DFT results

Crystal	Symmetry	Theory	Bulk modulus K [GPa]	lab value
HfIr5Ga2	I4/mmm	DFT (PBEsol)	277	-
MoSeCl	F-43m	r2SCAN meta-GGA	64	-
In3AsTe3	Cm, #8	r2SCAN+rVV10	33	-
barium metaniobate	C2/m, #12	r2SCAN meta-GGA	89	-
CsHfAsSe	P21/m, #11	r2SCAN meta-GGA	46	-
tungstic oxide	Amm2, #38	r2SCAN meta-GGA	165	WO3 (P21/c): bulk modulus = 27 GPa
Bi2OF4	Cmcm	r2SCAN meta-GGA	95	-
Ti2Fe4GeSi	P4/mmm	DFT (PBEsol)	243	-